First-principles data

| crystal | symmetry | theory | remark | result |
|---|---|---|---|---|
| CoAg3Al4 | C222 | EAM (force field) | doubtful: it relaxed to a cell whose proportions differ from the given one's by over 8% | Hill-averaged shear modulus GH 39.24 GPa; aggregate Young's modulus Y (VRH) 106.4 GPa; Poisson's ratio (Hill) 0.356; speed of sound (longitudinal, polycrystalline) 5.255 km/s; transverse sound velocity vt of the polycrystalline aggregate 2.487 km/s; elastic Debye temperature θD 330.3 K |
| Ti2CoPd | Cmmm | SevenNet-l3i5 (machine-learned potential) | - | Hill-averaged shear modulus GH 31.81 GPa; aggregate Young's modulus Y (VRH) 88.58 GPa; elastic stiffness c11 167.6 GPa; elastic stiffness c12 116.9 GPa; elastic stiffness c13 122.7 GPa; elastic stiffness c33 174.2 GPa |
| TaMoSiC3 | Cm | PET-OMAD-S (machine-learned potential) | - | Hill-averaged shear modulus GH 63.12 GPa; aggregate Young's modulus Y (VRH) 172.5 GPa; Poisson's ratio (Hill) 0.367; speed of sound (longitudinal, polycrystalline) 6.252 km/s; transverse sound velocity vt of the polycrystalline aggregate 2.869 km/s; elastic Debye temperature θD 416.9 K |
| PtPd2Te6 | R-3 | PET-MAD-S 1.6 (machine-learned potential) | - | Hill-averaged shear modulus GH 22.55 GPa; aggregate Young's modulus Y (VRH) 57.07 GPa; elastic stiffness c11 105.6 GPa; elastic stiffness c12 38.76 GPa; elastic stiffness c13 24.94 GPa; elastic stiffness c33 35.96 GPa |
| TiSn4S5Se5 | Cm | rVV10 | - | Hill-averaged shear modulus GH 17.44 GPa; aggregate Young's modulus Y (VRH) 44.70 GPa; Poisson's ratio (Hill) 0.282 |
| RuPdP | F-43m | MACE-MPA-0 (machine-learned potential) | - | Hill-averaged shear modulus GH 65.18 GPa; aggregate Young's modulus Y (VRH) 176.9 GPa; elastic stiffness c11 361.5 GPa; elastic stiffness c12 129.0 GPa; elastic stiffness c44 43.34 GPa; Poisson's ratio (Hill) 0.357 |
| HfTiS2Se2 | P2/m | rVV10 | - | Hill-averaged shear modulus GH 23.64 GPa; aggregate Young's modulus Y (VRH) 58.65 GPa; Poisson's ratio (Hill) 0.240 |
| ordered Ta7Mo0.5W0.5 | Cmmm | SevenNet-l3i5 (machine-learned potential) | - | Hill-averaged shear modulus GH 28.25 GPa; aggregate Young's modulus Y (VRH) 80.99 GPa; ω_max(Γ) of the simulation cell 167.2 cm⁻¹; Ta7Mo–Ta7W mixing energy (Cmmm endmembers as reference) -0.824 meV/atom; Poisson's ratio (Hill) 0.433; speed of sound (longitudinal, polycrystalline) 3.855 km/s |
| Ti6TaMoCu4 | I4/mmm | EAM (force field) | doubtful: it relaxed to a cell whose proportions differ from the given one's by over 8% | Hill-averaged shear modulus GH 46.55 GPa; aggregate Young's modulus Y (VRH) 124.4 GPa; ω_max(Γ) of the simulation cell 275.9 cm⁻¹; Poisson's ratio (Hill) 0.336; speed of sound (longitudinal, polycrystalline) 5.099 km/s; transverse sound velocity vt of the polycrystalline aggregate 2.532 km/s |
| RuCo2Ni3Al6 | Pmm2 | MACE-MPA-0 (machine-learned potential) | - | Hill-averaged shear modulus GH 91.45 GPa; aggregate Young's modulus Y (VRH) 234.3 GPa; Poisson's ratio (Hill) 0.281; speed of sound (longitudinal, polycrystalline) 6.893 km/s; transverse sound velocity vt of the polycrystalline aggregate 3.803 km/s; elastic Debye temperature θD 548.2 K |
| K2SiAs2 | Ibam | MACE-MPA-0+D3(BJ) (machine-learned potential) | - | Hill-averaged shear modulus GH 8.72 GPa; aggregate Young's modulus Y (VRH) 24.05 GPa; Poisson's ratio (Hill) 0.379; speed of sound (longitudinal, polycrystalline) 3.876 km/s; transverse sound velocity vt of the polycrystalline aggregate 1.711 km/s; elastic Debye temperature θD 188.1 K |
| Ir3NiB3 | R-3 | PET-OMat-S (machine-learned potential) | - | Hill-averaged shear modulus GH 77.33 GPa; aggregate Young's modulus Y (VRH) 209.9 GPa; elastic stiffness c11 372.3 GPa; elastic stiffness c12 221.8 GPa; elastic stiffness c13 184.4 GPa; elastic stiffness c33 307.8 GPa |